With DFT-r2SCAN, we obtain for ZrTi₃ [No. 25] a R(450 nm) of 59 %, a R(550 nm) of 62 %, a R(633 nm) of 63 % and a R(650 nm) of 62 %.